First-principles data

crystal & space group & case & method & ΔE$_{sub}$ [eV] \\
\hline
trigonal AuSb$_4$Te$_7$ & P$\bar{3}$m1, #164 & Pb$_{\mathrm{Sb}}$ (site 2 of 2), 1 out of 12 & r²SCAN+D3(BJ) & -0.52 \\